| formula | symmetry | method | remark | result |
|---|---|---|---|---|
| Cs2NaMnF6 | C2/m, monoclinic | PBE+U | - | largest spin moment on one atom 3.820 μB |
| ordered Mg0.5Zn0.5Se | P3m1, trigonal | PET-OMat-S+D3(BJ) (machine-learned potential) | without LO-TO splitting | highest zone-center phonon 297 cm⁻¹ |